{"formula": "InSb31O48", "sg": "P1, triclinic", "xc": "r²SCANh", "total magnetic moment per atom [Bohr magnetons per atom]": 0.00}
{"formula": "Ag5AlTe4", "sg": "P1", "xc": "r²SCAN+rVV10", "density ρ [g/cm3]": 6.72, "energy above the convex hull of competing phases [meV/atom]": 63, "cohesive energy (E_coh) [eV/atom]": 3.11}